Simulation summary

formula & symmetry & functional & calculated VBM–CBM gap [eV] \\
\hline
monoclinic lithium rubidium molybdate (RbLiMoO4) & Cc, #9 & HSE06 hybrid DFT & 6.14 \\
orthorhombic Ag5Fe3In2S10 & Pmm2, #25 & r2SCAN meta-GGA & 0.61 \\
rhombohedral BaTa2O3(AsO4)2 & R-3m, #166 & HSE06 hybrid DFT & 4.42 \\
triclinic Ba3Sr6Pd & P-1, #2 & r2SCAN meta-GGA & 0.00 \\
monoclinic Na2ScSbS4 & P2/m, #10 & r2SCAN meta-GGA & 1.62 \\
rhombohedral Ag3ScCl6 & R-3, #148 & HSE06 hybrid DFT & 4.28 \\
monoclinic NaAgCu2O4 & C2/m, #12 & HSE06 hybrid DFT & 1.01 \\
trigonal Pd3H2 & P-3m1, #164 & DFT (PBEsol) & 0.00 \\